Calculated properties

rev-vdW-DF2 gives the band of the antisymmetric Mo-Cl stretch of Cl bonded to Mo (the lower in wavenumber of 2 such; one mode per cell) at the reacting site before the step O-MoCl4* + AlEt3 → O-MoEtCl3* + AlEt2Cl (earlier: MoCl5 binds at O-H and loses Cl as HCl) on SiO2(101) (α-cristobalite, 4.9 single silanols/nm²) (in-plane cell area of 1.6 nm²) (remark: such values missed their lab check in r2SCAN+rVV10; less sure, as it couples to atoms that were held) a harmonic vibrational wavenumber ν̃ of 372 cm⁻¹.